Computed values

Crystal	Space group	System	Theory	Remark	top zone-centre optical mode [1/cm]
NiPdLa2Sb2	P-6m2	-	PET-OMat-S (machine-learned potential)	without LO-TO splitting	199
AuPrO3	R-3c	-	SevenNet-0 (machine-learned potential)	without LO-TO splitting	428
ZnCaTeSO8	P3m1	-	PET-OMat-S (machine-learned potential)	without LO-TO splitting	1070
ZnPt6Sc	P4/mmm	-	DFT-HSE06	without LO-TO splitting	255
Co6FeMn	Cmmm	-	PET-OMat-S (machine-learned potential)	without LO-TO splitting	292
IrAg2I6	R-3	-	DFT (LDA)	without LO-TO splitting	184
Na2N2F	C2/m	-	PET-MAD-S 1.6 (machine-learned potential)	without LO-TO splitting	1934
VRu2NbN4	P3m1	-	PET-OMat-S (machine-learned potential)	without LO-TO splitting	630
BaAl2HfO6	I-42m	-	MACE-MPA-0 (machine-learned potential)	without LO-TO splitting	680
BiGaWO6	P312	-	PET-OMAD-S+D3(BJ) (machine-learned potential)	without LO-TO splitting	778
C8H6Se2	P21/c	at 3 GPa	HSE06+D3(BJ)	without LO-TO splitting	3287
FeSc2Mg	P4/mmm	(001) in-plane biaxial strain of +2%, no out-of-plane cell relaxation	DFT-HSE06	without LO-TO splitting	290
L12 Sn3La	-	-	MACE-MPA-0 (machine-learned potential)	without LO-TO splitting	127
FeRuZrGe	F-43m	-	MACE-MPA-0 (machine-learned potential)	without LO-TO splitting	210
Sn2CuNiPd4	Pmmm	shear strain of +4.5% between the [010] and [001] directions	MACE-MPA-0 (machine-learned potential)	without LO-TO splitting	197
Pd5Ag2Se	I4mm	-	PET-OMat-S (machine-learned potential)	without LO-TO splitting	227